DFT results

| formula | symmetry | system | theory | remark | result |
|---|---|---|---|---|---|
| Ru4Cu3Al3 | C2/m | (100) surface, 7.3 Å film | GGA-PBEsol | doubtful: the cells may differ in a second way, such as a distortion that only some of them made, so their differences needn't come from the stated change | density of states within about 0.2 eV of the Fermi level 0.853 states/eV per atom |
| Co3Pd2 | - | slab model of the (001) surface, ~8 Å slab cut parallel to {210} of the cubic parent structure, with Ag occupying the outermost Pd sites | LDA (VWN) | - | density of states within about 0.2 eV of the Fermi level 1.165 states/eV per atom; spin polarisation near the Fermi level -70.02 %; largest spin moment on one atom 1.819 μB |
| TiW2(100) surface | #69 | 7.8 Å thick layer | GGA-PBEsol | - | density of states within about 0.2 eV of the Fermi level 0.992 states/eV per atom |
| HfSeTe | #156 | 2D sheet, 3-layer stack | rSCAN | - | density of states within about 0.2 eV of the Fermi level 0.144 states/eV per atom |
| CaN2(100) surface | #139 | 7.1 Å thick layer | GGA-PBEsol | - | density of states within about 0.2 eV of the Fermi level 0.463 states/eV per atom |
| WC-type NbN | P-6m2 | (11-20) surface, 5.9 Å film | GGA-PBEsol | - | density of states within about 0.2 eV of the Fermi level 0.598 states/eV per atom |
| MnNiAl2(110) surface | #123 | 7.9 Å thick layer | r²SCAN | - | density of states within about 0.2 eV of the Fermi level 0.464 states/eV per atom; spin polarisation near the Fermi level -38.43 %; largest spin moment on one atom 3.737 μB |
| TiFe3Co2 | #65 | - | GGA-PBEsol | doubtful | density of states within about 0.2 eV of the Fermi level 0.795 states/eV per atom; spin polarisation near the Fermi level -41.54 %; largest spin moment on one atom 2.427 μB |
| Cu2STe | #99 | 2D sheet, 3-layer stack | PBE+D3 | - | density of states within about 0.2 eV of the Fermi level 0.664 states/eV per atom |
| LaNiSi | I41md | - | PW91 | - | density of states within about 0.2 eV of the Fermi level 0.784 states/eV per atom |
| HfNb3Ti2C6(100) surface | #12 | 6.6 Å thick layer | LDA | - | density of states within about 0.2 eV of the Fermi level 0.246 states/eV per atom |
| LiZn3(0001) surface | #194 | 4.4 Å thick layer | r²SCAN | - | density of states within about 0.2 eV of the Fermi level 0.394 states/eV per atom |